Calculated properties

With r²SCAN, we obtain for ZnPdHf$_{4}$ (Cmmm) an average interband contribution to Im(ε) in the 800–2500 nm range of 39.

With r²SCAN, we obtain for Ga$_{9}$Pt$_{2}$Yb$_{3}$ (Immm) an Yb 5d orbital occupancy per atom of 2.0, an E$_{F}$-referenced center of mass of the occupied Yb 5d partial DOS of -3.92 eV, an Yb 4f orbital occupancy per atom of 13.7, an E$_{F}$-referenced center of mass of the occupied Yb 4f partial DOS of -0.31 eV, a Pt 5d orbital occupancy per atom of 8.9 and an E$_{F}$-referenced center of mass of the occupied Pt 5d partial DOS of -3.80 eV.

With r²SCAN, we obtain for Ga$_{4}$AgNi$_{3}$La$_{2}$ (P-4m2) a C11 of 152 GPa, a C12 of 55.5 GPa, a C13 of 93.2 GPa, a C33 of 123 GPa, a C44 of 38.2 GPa and a C66 of 4.9 GPa.

Calculations on Pd$_{3}$HfMg$_{2}$ (Cmmm) with r²SCAN yield a formation energy per atom of -0.72 eV/atom.

With r2SCAN + spin-orbit coupling, we obtain for Ga$_{2}$BaTe$_{4}$ (I422) a VB spin splitting of 0.00 meV, a valence-band spin-splitting coefficient α of 0.08 eV Å and a spin-splitting energy ΔE (CB) of 0.00 meV.

With r²SCAN, we obtain for RhRuNiTa (Pmmm) a ρ of 13.4 g/cm3.

Calculations on Sn$_{2}$SeCl$_{2}$ (R-3m) with r2SCAN+rVV10 yield an energy above hull (E$_{hull}$) of 97 meV/atom, a cohesive energy of 3.28 eV/atom, a ρ of 4.52 g/cm3 and a ΔH$_{f}$ (incl. SOC) of -0.814 eV/atom.

With r²SCAN, we obtain for Ga$_{2}$PtSr$_{2}$ (C2/m) a shortest Pt–Ga bond length of 2.52 angstrom and a shortest Sr–Pt bond length of 3.15 angstrom.

With r²SCAN, we obtain for AuSc$_{4}$C$_{2}$As (P-6m2) an incompressibility K of 111 GPa.

With r2SCAN+rVV10, we obtain for C$_{2}$H$_{4}$CuN$_{8}$O$_{2}$ (P-1) a magnetization M of 0.06 Bohr magnetons per atom.

With r2SCAN+rVV10, we obtain for C$_{18}$H$_{14}$BrN$_{3}$O$_{2}$S (P-1) a shortest H–N bond length of 1.05 angstrom, a shortest C–H bond length of 1.08 angstrom, a shortest C–O bond length of 1.22 angstrom, a shortest C–N bond length of 1.32 angstrom, a shortest C–C distance of 1.35 angstrom and a shortest C–S bond length of 1.73 angstrom.

With r²SCAN, we obtain for LaSc2Ga4 (Immm) a C44 of 43.8 GPa, a C55 of 56.0 GPa and a C66 of 61.5 GPa.